h-BN (space group P63/mmc), Al on B's site next to C on B's site, at the measured lattice, charge +1, atom: Al with 4 N at 1.74 to 2.04 Å, part of the defect by r2SCAN → Al Bader charge q (ground state) 2.41 e
substitutional Pt on the Si site with added H near the Si3N4/Si(001) interface, 3.9 Å from interface 1 on the Si side by r2SCAN (remark: one site in one model; not checked against measurements) → hydrogen binding energy referenced to the free atom for a Fermi level at the silicon conduction band edge (positive when bound) 2.40 eV
amorphous 2:1:3 indium-gallium-zinc oxide, O atom (bonded to 1 In, 1 Ga and 2 Zn; 3.50 Å from the defect) at two interstitial H from a split H2 (charge 0; as one H on metal and a hydroxyl; the metals nearest to either H are Zn at 1.7 Å, Zn at 1.8 Å, Zn at 2.2 Å, In at 2.6 Å and In at 2.8 Å) by HSE06 on r²SCAN geometries (remark: such values missed their lab check; a learned potential made the glass; the sign means little, as η is near 1) → oxygen-17 quadrupolar coupling C_Q -2.12 MHz
a (111) superlattice of perovskite BaTiO3 and BaZrO3, 2 and 2 cation planes in turn, stress-free, space group R-3m, pseudocubic axes a ≤ b ≤ c, single domain at 0 K and fixed strain by LDA (remark: the same calculation in r2SCAN+rVV10 missed its lab check; functionals disagree on whether it's polar) → isotropic average of the static dielectric tensor 389, static dielectric constant perpendicular to the layers 125, static dielectric tensor component εaa 389, εb(0) 389, static relative permittivity along the c axis 389
intermetallic Mo3Al (space group Pm-3n), Ga_Al by PBEsol on r²SCAN geometries (remark: not checked against measurements) → dissolution energy of Ga with elemental bulk Ga and Al as reference states 0.17 eV
alpha-quartz SiO2, Sn_Si-Al_Si associate, overall spin moment 2 μB when the defect charge is +1, 1 μB when it is 0, metastable arrangement when it is 0 by HISS (remark: from an extrapolated curve; such barriers missed their lab check, and real ones can be far lower) → classical barrier to hole trapping by the defect in charge state 0, from configuration-coordinate curves 0.09 eV, Marcus-theory energy barrier to hole capture, initial charge 0 0.10 eV
Fe (space group Im-3m), B trapped at a vacancy, ferromagnetic, B next to 14 Fe by RPBE (remark: not checked against measurements) → binding energy Eb between the vacancy and the B interstitial (zero-point vibrations omitted, positive if binding is favourable) 2.08 eV, binding energy Eb between the vacancy and the B interstitial (zero-point vibrations included, positive if binding is favourable) 2.17 eV
reaction Cu(dmap)2* → Cu(CH3N(CH3)CH2C(CH3)O)(dmap)* + H* on Al-terminated θ-CuAl2(001) precovered with 2.7 C2H5 per nm², 1.83 nm² cell, dmap: 1-dimethylamino-2-propoxide by harmonic transition-state theory on rev-vdW-DF2 (remark: this method missed its lab check on clean surfaces' barriers; the surface itself rearranges; an adsorbed state may be short-lived; may be too fast, as any rise to the separated fragments isn't counted; further bonds break past the saddle) → lg(k_fwd/s⁻¹) at 200 °C -1.1, lg(k_fwd/s⁻¹) at 300 °C 1.5, lg(k_fwd/s⁻¹) at 400 °C 3.3